Calculated properties

α-MoO3(010)-supported Cu_5 cluster (bare support), most stable cluster geometry obtained, surface reaction not included | rev-vdW-DF2 (remark: the same calculation in r2SCAN+rVV10 missed its lab check; may include a change of the surface itself; includes a change of depth between the clusters) | detachment energy of one atom to an isolated adatom -0.70 eV | E_3 + E_2 − E_N (adsorbed clusters, N the total number of atoms) -0.24 eV
a 4-atom Fe cluster on Ti(0001), lowest form found, unreacted with the surface | r2SCAN+rVV10 (remark: this method missed its lab check; rests on an intact structure that is metastable against reacting with the surface; the slab's magnetism may be an artefact; its magnetic state differs between methods) | detachment energy of one atom to an isolated adatom 0.39 eV
3-atom Nb cluster on β-Si3N4(10-10) with 4.5 NH2 and 4.5 NH per nm², most stable cluster geometry obtained, surface reaction not included | rev-vdW-DF2 (remark: the same calculation in r2SCAN+rVV10 missed its lab check; may include a change of the surface itself; rests on an intact structure that is metastable against reacting with the surface; the flat form isn't level) | detachment energy of one atom to an isolated adatom 3.73 eV